Computed values

Pt4MoTaSi6 (space group Pm, No. 6), neutral Si vacancy (VSi) (site 1 of 6), 24-atom cell by PBE → density of states N(E) averaged over approximately EF ± 0.4 eV 0.369 states/eV per atom
TiSi (titanium monosilicide) (space group Cmmm, No. 65), neutral antisite Si on the Ti sublattice (SiTi), 32-atom cell by PBE → density of states N(E) averaged over approximately EF ± 0.4 eV 0.623 states/eV per atom
Cu2NiCo (space group P4mm, No. 99), Ir at the Cu position (IrCu) (next to 8 Cu and 4 Ni), under -3.6% of biaxial strain in the (001) plane, 1 in 18 by r²SCAN → density of states N(E) averaged over approximately EF ± 0.4 eV 0.654 states/eV per atom, near-EF spin polarization -53.64 %, net spin magnetic moment per cell 21.28 μ_B, highest spin moment of any atom 1.938 μ_B
InScGe2Sb2Te8 (space group R3m, No. 160) by r²SCAN+rVV10 → density of states N(E) averaged over approximately EF ± 0.4 eV 0.186 states/eV per atom
ordered Ta0.5Nb0.5S0.5Se1.5 (space group P3m1, No. 156), Sb at the Ta position (SbTa), 1 in 4 by vdW-DF-cx (remark: doubtful) → density of states N(E) averaged over approximately EF ± 0.4 eV 0.567 states/eV per atom
In2Ag9Au (space group P4/mmm, No. 123), Pb at the In position (PbIn), 1 in 4 by AM05 (remark: doubtful) → density of states N(E) averaged over approximately EF ± 0.4 eV 0.304 states/eV per atom
AlCuAg (space group P3m1, No. 156) by PBE+rVV10L (remark: doubtful: the k-mesh, or the interpolation on it, may be too coarse) → density of states N(E) averaged over approximately EF ± 0.4 eV 0.297 states/eV per atom
Hf4C3 (space group Fmmm, No. 69) by PBE → density of states N(E) averaged over approximately EF ± 0.4 eV 0.349 states/eV per atom
TaGaP (space group P-62m) by PBE → density of states N(E) averaged over approximately EF ± 0.4 eV 0.479 states/eV per atom
WNbS2Se2 (space group P-6m2, No. 187), neutral W vacancy (VW), 24-atom cell by LDA → density of states N(E) averaged over approximately EF ± 0.4 eV 0.748 states/eV per atom
Ti3WC4 (space group R-3m, No. 166) by rVV10 → density of states N(E) averaged over approximately EF ± 0.4 eV 0.288 states/eV per atom
vanadium(IV) oxide(R) by PBE → density of states N(E) averaged over approximately EF ± 0.4 eV 0.521 states/eV per atom, near-EF spin polarization 79.52 %, highest spin moment of any atom 1.039 μ_B
Ga4N3As (space group P3m1, No. 156) by LAK → density of states N(E) averaged over approximately EF ± 0.4 eV 0.071 states/eV per atom
WNbSe4 (space group P-6m2, No. 187) by PBEsol → density of states N(E) averaged over approximately EF ± 0.4 eV 0.411 states/eV per atom
MoTaN2 (space group Pmm2, No. 25) by LDA → density of states N(E) averaged over approximately EF ± 0.4 eV 0.392 states/eV per atom
Si8C7Ge (space group Pm, No. 6), neutral Si vacancy (VSi) (site 4 of 8), 32-atom cell by GFN1-xTB (tight binding) → density of states N(E) averaged over approximately EF ± 0.4 eV 0.230 states/eV per atom
Si2CGe (space group P3m1), Ga substituting for Si (next to 1 Ge and 3 Si), 5.56% Ga by GFN1-xTB (tight binding) → density of states N(E) averaged over approximately EF ± 0.4 eV 0.208 states/eV per atom
TaSi5C6 (space group P3m1, No. 156), P at the C position (PC) (site 1 of 6), 4.17% P by r²SCAN (remark: doubtful: the average over energy may be far from the value at the Fermi level itself, and can even change the other way) → density of states N(E) averaged over approximately EF ± 0.4 eV 0.138 states/eV per atom
NiZrGeSi (space group Pm, No. 6) by r²SCAN → density of states N(E) averaged over approximately EF ± 0.4 eV 0.488 states/eV per atom
Ge2SiC (space group Cm), Ga substituting for Ge (next to 3 C and 1 Ge), 25% Ga by GFN1-xTB (tight binding) → density of states N(E) averaged over approximately EF ± 0.4 eV 0.204 states/eV per atom
NiPt4Si5 (space group P3m1, No. 156) by LDA → density of states N(E) averaged over approximately EF ± 0.4 eV 0.384 states/eV per atom
Al3CoPtRu (space group P4mm, No. 99), Au at the Ru position (AuRu), 1 in 4 by PBEsol → density of states N(E) averaged over approximately EF ± 0.4 eV 0.374 states/eV per atom, highest spin moment of any atom 0.617 μ_B
ordered Ta1.5Nb0.5VN3 (space group P3, No. 143) by RPBE → density of states N(E) averaged over approximately EF ± 0.4 eV 0.210 states/eV per atom, ΔH_mix relative to TaVN2 (P-6) and TaNbN2 (P-6) 14.02 meV atom⁻¹
TaHfTe4 (space group P2/m, No. 10), I at the Te position (ITe) (next to 2 Hf and 1 Ta), 1 in 16 by LDA (remark: doubtful: the cells may differ in a second way, such as a distortion that only some of them made, so their differences needn't come from the stated change) → density of states N(E) averaged over approximately EF ± 0.4 eV 0.450 states/eV per atom
Zr2CN (space group P-3m1, No. 164), neutral Zr vacancy (VZr) (next to 6 C), 36-atom cell by LDA → density of states N(E) averaged over approximately EF ± 0.4 eV 0.301 states/eV per atom
Zn2CdPdSc2 (space group Amm2, No. 38) by PBE (remark: doubtful: the average over energy may be far from the value at the Fermi level itself, and can even change the other way) → density of states N(E) averaged over approximately EF ± 0.4 eV 0.809 states/eV per atom
ZnCu3 (space group P-6m2, No. 187) by PBEsol → density of states N(E) averaged over approximately EF ± 0.4 eV 0.293 states/eV per atom
Rb (space group P1), neutral Rb vacancy (site 2 of 8), 24-atom cell by r²SCAN → density of states N(E) averaged over approximately EF ± 0.4 eV 0.845 states/eV per atom
Pd2CaSi2 (space group I4/mmm, No. 139), As at the Si position (AsSi), 1 in 10 by r²SCAN → density of states N(E) averaged over approximately EF ± 0.4 eV 0.472 states/eV per atom
ordered Hf0.5Zr0.25Ti0.25N (space group I4/mmm, No. 139), Se at the N position (SeN) (next to 2 Hf, 2 Ti and 2 Zr), 1 in 16 by PBE → density of states N(E) averaged over approximately EF ± 0.4 eV 0.367 states/eV per atom
Ti3Hf2CN4 (space group R-3m, No. 166), W at the Ti position (WTi) (site 2 of 2), 1 in 12 by r²SCAN → density of states N(E) averaged over approximately EF ± 0.4 eV 0.364 states/eV per atom
WMoB (space group P3m1) by PBEsol → density of states N(E) averaged over approximately EF ± 0.4 eV 0.400 states/eV per atom